Formula & Symmetry & Case & Functional & Remark & Result \\
\hline
rearranged NH$_2$/NH-functionalized a-Si$_3$N$_4$ surface & - & one impact of a neutral 50 eV Ar atom, incident along the normal, on a line that passes 1.12 Å from N 4.2 Å below the top and 0.41 Å from Si 5.2 Å below the top, slab at 0 K, depths below the host's highest atom, negative above it & r²SCAN molecular dynamics & one trajectory, not a mean; a learned potential made the glass & distance from the projectile to its nearest atom (at 380.1 fs) 3.10 Å \\
amorphous GaZnO_x (Ga/Zn = 1/1) & - & O atom (bonded to 4 Zn; 3.14 Å from the defect) at an O vacancy holding two H (charge +2; as one H on metal and a hydroxyl; the missing O was bonded to 2 Ga and 2 Zn; nearest metals Ga at 1.8 Å, Zn at 2.6 Å, Zn at 2.9 Å, Ga at 3.0 Å and Zn at 3.1 Å) & LAK on r²SCAN geometries & such values missed their lab check; a learned potential made the glass & quadrupole coupling C_Q of ¹⁷O 1.67 MHz \\
Ge-Ge bond-breaking attack of OH⁻(aq) on the GeF$_3$-GeH$_3$ cluster model of germanium & - & 3 further explicit waters, etchant at 1 mol/L, associative path & PBE0-D3(BJ)/SMD//B3LYP-D4 & this method missed its lab check; ωB97M-V's barriers for Ge and SiGe are far above those from measured etch rates & Gibbs energy barrier at 25 °C (largest rise from the reactants or any minimum reached first) 134.0 kJ/mol; log10 of the Eyring rate per bond in s⁻¹ (25 °C, 1 mol/L of etchant) -10.7 \\
amorphous InZnO_x (In/Zn = 1/1) & - & O atom (bonded to 1 In and 3 Zn; 2.91 Å from the defect) at an O vacancy holding one H (charge +1; as H on metal; the missing O was bonded to 3 In and 1 Zn; nearest metals Zn at 1.9 Å, In at 2.2 Å, In at 2.6 Å, In at 2.7 Å and Zn at 2.7 Å) & DFT (r2SCAN) & such values missed their lab check; a learned potential made the glass & quadrupole coupling C_Q of ¹⁷O 1.43 MHz; field-gradient asymmetry η 0.48 \\
cyclo[C(CH$_2$)CHCHCHCH](ads) + O(ads) → cyclo[C(CH$_2$)CCHCHCH](ads) + OH(ads) on Pt(111) & - & - & harmonic transition-state theory on optB88-vdW//rev-vdW-DF2 & the same calculation in rev-vdW-DF2 missed its lab check on barriers & log10 of the forward rate constant in s⁻¹ (200 °C, per site at unit coverages) -1.9; log10 of the forward rate constant in s⁻¹ (300 °C, per site at unit coverages) 0.7; log10 of the forward rate constant in s⁻¹ (400 °C, per site at unit coverages) 2.5; log10 of the backward rate constant in s⁻¹ (300 °C, per site at unit coverages) 8.5 \\
amorphous SiO$_2$ network & - & reaction Si-O + HF → Si-F + H-O of one molecule with one Si-O bond, at one 1.63 Å bond picked as typical, with the attacked Si bonded to 4 O, and the leaving O to 2 Si at an angle of 126° to the bond & r²SCAN+rVV10 & this method missed its lab check on reaction energies; a learned potential made the glass & reaction energy (from the free gas and the empty glass, negative if favourable) 0.20 eV \\
MgO & Fm-3m & P on O's site, neutral, 1 unpaired electron, 1e20 defects/cm³, 300 K, relaxation-time approximation & PBEsol (partly with r²SCAN force constants) + T-matrix and Boltzmann transport & the same calculation in r2SCAN missed its lab check; leaves out scattering by the defect's spin or reorientation; the change in the bonds probably reaches beyond the atoms calculated; sensitive to a small gap between the defect's levels & phonon frequency (below which 50% of the heat is carried) 6.2 THz; phonon mean free path (below which 50% of the heat is carried) 21 nm \\
amorphous mixed oxide of indium, gallium and zinc in the atomic proportions 2:1:1 & - & O atom (bonded to 2 In and 1 Ga; 3.16 Å from the defect) at an O vacancy (charge 0; the missing O was bonded to 1 In, 1 Ga and 2 Zn; nearest metals In at 1.5 Å, Ga at 1.8 Å, Zn at 1.8 Å, Zn at 2.8 Å and Ga at 3.7 Å) & DFT (r2SCAN) & such values missed their lab check; a learned potential made the glass & quadrupole coupling C_Q of ¹⁷O 4.51 MHz; field-gradient asymmetry η 0.42 \\
hydroxylated monoclinic HfO2(-111), with 2.3 terminal OH and 2.3 bridging OH per nm² & - & surface O atom (bonded to 3 Hf, and to Hf of the adsorbate; 1.4 Å below the adsorbate-free surface's top heavy atom) beside the adsorbed product of the step O-H* + HfBr4 → O-HfBr3* + HBr, coverage 0.76 per nm² & r²SCAN ΔSCF on r²SCAN+rVV10 geometries & its lab check passed, but had no case like this; the product may have lower forms & core-level O 1s binding energy (from the vacuum level of the adsorbate-free surface, calibrated to one measured line) 535.15 eV; core-level O 1s binding-energy shift (relative to the substrate's own line) -0.06 eV; initial-state part of the O 1s shift (relative to the substrate's own line) -0.05 eV; final-state (screening) part of the O 1s shift (relative to the substrate's own line) -0.01 eV \\
HCl adsorption complex on hydroxylated rutile SnO$_2$(110) (4.7 terminal OH/nm², 4.7 bridging OH/nm²) & - & coverage 0.78 per nm², reacted: split into Cl (unbound) and H (on O), 1 Cl-H bond opened & HSE06-D3//r²SCAN+rVV10 & not checked against measurements; depends on the slab's thickness; other products may be lower & reactive adsorption energy from the gas (negative if exothermic) -0.85 eV \\
near-interfacial V_O in an amorphous Al$_2$O$_3$/In$_3$GaZn$_2$O$_8$ bilayer, both layers amorphous & - & 0.6 Å into the amorphous In3GaZn2O8 from interface 2, total charge +1, reaction: H in the O vacancy → the vacancy + H on a nearby anion & HISS & one path at one site in one model; the products have a lower arrangement; not checked against measurements & reverse barrier 0.87 eV; reaction energy (final less initial state) 0.98 eV \\
amorphous form of InGaZnO$_4$ & - & O atom (bonded to 3 In and 1 Ga; 2.97 Å from the defect) at an O vacancy (charge 0; the missing O was bonded to 3 In and 1 Zn; nearest metals In at 1.3 Å, In at 2.1 Å, Zn at 2.2 Å, In at 2.9 Å and Ga at 3.0 Å) & DFT (r2SCAN) & such values missed their lab check; a learned potential made the glass & quadrupole coupling C_Q of ¹⁷O 3.21 MHz; field-gradient asymmetry η 0.84 \\